First-principles data

crystal	symmetry	system	theory	remark	γ_surf [J/m2]	experiment
C38-type AlGeMn	-	(1 0 0) slab, slab thickness = 7.7 Å	DFT (PBEsol)	-	1.64	-
Ag2CuAl2	Immm	(001) surface, 20.4 Å film	EAM (force field)	-	1.25	-
AlInSe4Tl2	I-42m, No. 121	(1 0 0) slab, slab thickness = 4.0 Å	PET-OMat-S (machine-learned potential)	-	0.15	-
hcp Mn	P63/mmc, No. 194	(0001) slab, slab thickness = 16.1 Å	DFT (PBE)	doubtful	2.66	-
alpha-GeTe	-	(11-20) slab, slab thickness = 10.4 Å	DFT-LDA	doubtful: it includes the strain energy of another functional's geometry	0.52	-
GeSiCSn	P3m1	(11-20) surface, 7.4 Å film	PET-OMat-S (machine-learned potential)	-	0.79	-
Cu2Ge2HfTi	I4mm, No. 107	(1 0 0) slab, slab thickness = 5.5 Å	PET-OMat-S (machine-learned potential)	-	1.85	-
HfN2V	P-6m2, No. 187	(11-20) slab, slab thickness = 4.5 Å	PET-OMAD-S (machine-learned potential)	-	2.30	-
WC-type NbN	P-6m2	(11-20) surface, 7.3 Å film	DFT (PBE)	doubtful: it includes the strain energy of another functional's geometry	3.04	-
ordered Ga0.5Al0.5	R-3m, No. 166	(10-10) slab, slab thickness = 10.0 Å	DFT (PBE)	doubtful: it includes the strain energy of another functional's geometry	0.53	-
bcc Fe	-	(0 0 1) slab, slab thickness = 14.2 Å	WC	doubtful: it includes the strain energy of another functional's geometry	2.99	Fe (Im-3m): mean surface energy = 2.1 J/m² (generally measured just below the melting point)
bcc K	-	(0 0 1) slab, slab thickness = 10.4 Å	PET-OMat-S (machine-learned potential)	-	0.08	K (bcc, Im-3m): mean surface energy = 0.149 J/m²
TiCoSi	P-62m	(10-10) surface, 15.5 Å film	DFT (PBEsol)	-	3.10	-
hexagonal NiTe	-	(10-10) slab, slab thickness = 6.9 Å	PET-OMat-S (machine-learned potential)	-	0.40	-
Ge2O6Ti	C2, No. 5	(0 0 1) slab, slab thickness = 5.8 Å	LAK	doubtful: it includes the strain energy of another functional's geometry	1.62	-
TaWO4	Cmmm	(100) surface, 7.0 Å film	DFT (PBE)	-	1.29	-
NaCl-type OSr	-	(0 0 1) slab, slab thickness = 15.6 Å	WC	-	0.56	-
Si3CGe2	P3m1	(11-20) surface, 7.3 Å film	DFT-LDA	doubtful: it includes the strain energy of another functional's geometry	0.88	-
FeB-type HfSi	-	(1 0 0) slab, slab thickness = 17.2 Å	DFT (PBE)	-	2.45	-
Ge6SiC	P3m1	(11-20) surface, 7.7 Å film	DFT (PBE)	-	0.66	-
Al2CO	Ima2, No. 46	(1 0 0) slab, slab thickness = 7.9 Å	PET-OMat-S (machine-learned potential)	-	1.51	-
LuF3	P-3c1	(0001) surface, 3.4 Å film	DFT (PBEsol)	-	0.47	-
Sb4Se3Te3	C2/m	(010) surface, 6.2 Å film	DFT (PBEsol)	-	0.51	-
GaLiSSe	Pmn21, No. 31	(1 0 0) slab, slab thickness = 5.8 Å	DFT (PBE)	doubtful: it includes the strain energy of another functional's geometry	0.33	-
Fe2Mn	Cmmm, No. 65	(0 1 0) slab, slab thickness = 4.0 Å	MEAM (force field)	-	2.05	-
AlAs5Ga2In2	Imm2, No. 44	(1 0 0) slab, slab thickness = 6.2 Å	DFT (PBE)	doubtful: it includes the strain energy of another functional's geometry	0.57	-
CoNiSi2	Pmc21	(010) surface, 17.3 Å film	DFT (PBEsol)	-	3.29	-
NbSi4W	Cmmm, No. 65	(0 1 0) slab, slab thickness = 8.0 Å	DFT (PBE)	-	2.07	-
ordered Cd0.6Zn0.4S	Cm, No. 8	(0 1 0) slab, slab thickness = 4.0 Å	r2SCAN+D3(BJ)	doubtful: it includes the strain energy of another functional's geometry	0.50	-
ClNOs2P2	Pc, No. 7	(0 1 0) slab, slab thickness = 11.2 Å	DFT (PBE)	doubtful: it includes the strain energy of another functional's geometry	0.12	-
Si6TaVW	I4mm, No. 107	(1 1 0) slab, slab thickness = 6.8 Å	MACE-MPA-0 (machine-learned potential)	-	1.75	-
VMoN2	P-6m2	(11-20) surface, 4.2 Å film	DFT (PBE)	-	2.59	-